Simulation summary

formula & symmetry & case & theory & remark & refraction index & n$_{max}$ − n$_{min}$ & expt. \\
\hline
galena (lead monosulfide) & Fm$\bar{3}$m & - & RPBE & of the electrons alone, at long wavelengths & 3.76 & 0.000 & refractive index 3.88 (at 413.3 nm) \\
B1 sodium fluoride & - & - & B3LYP & of the electrons alone, at long wavelengths & 1.33 & 0.000 & refractive index 1.326 (single crystal, visible) \\
green phase Y-211 & - & at the r2SCAN+rVV10 geometry & HSE06 hybrid DFT & on the structure from r²SCAN+rVV10, of the electrons alone, at long wavelengths & 2.05 & 0.0542 & - \\
chalcopyrite zinc silicon diarsenide & - & - & HSE06+D3 & of the electrons alone, at long wavelengths & 3.18 & 0.0191 & refractive index 3.19 (chalcopyrite, at 10600 nm) \\